Computed values

When an O atom (bonded to 1 In, 1 Ga and 2 Zn; 2.82 Å from the defect) (the higher in coupling of 2 such) at an O vacancy holding one H (charge -1; as H on metal; the missing O was bonded to 1 In, 1 Ga and 2 Zn; nearest metals Ga at 1.2 Å, Ga at 1.7 Å, Ga at 2.8 Å, Zn at 3.0 Å and In at 3.3 Å) in a-InGaZnO4 model prepared by cooling at 3 K/ps is calculated with DFT-r2SCAN (remark: such values missed their lab check; a learned potential made the glass; it may ionize in a larger cell; metals trap two of the electrons, and in HSE06 such forms are almost never as stable as charge +1), the ¹⁷O NMR quadrupolar coupling parameter C_Q is 3.62 MHz and the η (EFG) is 0.11.